With HSE06, we obtain for intermetallic TaNb2MoW12 [Fmmm] (at 8 GPa) a computed band gap of 0.00 eV.
With r2SCAN+rVV10, we obtain for TaSn2S6 (tantalum tin sulfide) [R-3] a computed band gap of 0.00 eV.
With evGW@r2SCAN, we obtain for Mg2AgGaSeO3 [Cm] a computed band gap of 2.48 eV.
Calculations on C4H12I4N2 [P-1] with HSE06 yield a computed band gap of 2.87 eV.
With HSEsol, we obtain for intermetallic Ti2WAl2 [C2/m] (at 15 GPa) a computed band gap of 0.00 eV.
Measurements on AsS (realgar, P21/c) find a band gap of 2.5 eV. With DSH, we obtain for arsenic(II) sulfide [C2/c] a computed band gap of 3.09 eV.
With PBE0, we obtain for PbZn4Se5 (lead zinc selenide) [I-4m2] a computed band gap of 2.28 eV.
Calculations on YO3 (yttrium oxide) [Cmcm] with SG4 yield a computed band gap of 0.00 eV.
Calculations on Ta2VSiC4 [P3m1] (on the lattice of Ta2NbSiC4) with HSE06 yield a computed band gap of 0.00 eV.
With DD-r2SCANH, we obtain for FrCsPtH2 (francium cesium platinum hydride) [P4/nmm] a computed band gap of 2.70 eV.
Calculations on WV3O8 (tungsten vanadium oxide) [Cmmm] with r2SCAN yield a computed band gap of 0.00 eV.
Calculations on Re2S5Te3W2 [P3m1] (+2% biaxial strain in the (0001) plane, other dimensions held) with SCAN+rVV10 yield a computed band gap of 0.00 eV.